DFT results

We ran r2SCAN+rVV10 on the reaction N-H* + TiI4 → N-TiI3* + HI (first ligand exchange) on TiN(111) capped by a complete NH layer occupying the next N layer's sites (A = 0.93 nm² per surface cell) and found that its product-state bond length of the newly formed Ti–N bond is 2.07 Å.